First-principles data

formula; symmetry; system; theory; remark; surface energy σ [J m⁻²]
Y2InN (001); #63; 7.2 Å film; TM; doubtful: it includes the strain energy of another functional's geometry; 1.2